First-principles data

HSE06 ΔSCF on r2SCAN geometries run on sapphire (Al₂O₃), As_O, charge +1, atom: Al with 4 O at 1.73 to 2.21 Å and 1 As at 2.21 Å, 2.2 Å from the defect (remark: such values missed their lab check, which had only other elements) finished: Al 2p core-level shift relative to the perfect crystal = -0.37 eV